First-principles data

The Ge–vacancy complex (Ge_C–V_C) in cubic diamond (C) (charge state -1, total spin 1/2, point group close to C2h) was studied in HSE06, where its total net spin on carbon atoms equals 1.01 electrons and its total net spin on germanium atoms equals -0.01 electrons.
The C–vacancy complex (C_O–V_O) in HfO2 in Pca21, No. 29 (q = +1, S = 1/2, 4-fold and 4-fold coordinated O sites with mean Hf–O distances of 2.18 and 2.18 Å, approximate C1 symmetry) was studied in DD-PBE0 on HSE06 geometries (remark: this charge is never the stable one; the electron may be partly the host's own), where its total net spin on carbon atoms equals 0.69 electrons, its total net spin on hafnium atoms equals 0.11 electrons and its total net spin on oxygen atoms equals 0.20 electrons.
The Mg–O complex (Mg_Si–O_C) in 4H-SiC in P63mc, No. 186 (4H, charge state -1, S = 1/2, hexagonal C and quasi-cubic Si sites, approximately Cs symmetry) was studied in r2SCAN on HSE06 geometries, where its total net spin on carbon atoms equals 0.27 electrons, its total net spin on magnesium atoms equals 0.00 electrons, its total net spin on oxygen atoms equals 0.03 electrons and its total net spin on silicon atoms equals 0.70 electrons.